HSE gives Hf_Mg in sellaite (F2Mg) a distance from the Hf atom to its nearest neighbour, F (charge -1) of 2.02 Å and a displacement of the Hf atom from the lattice site (charge -1) of 0.41 Å.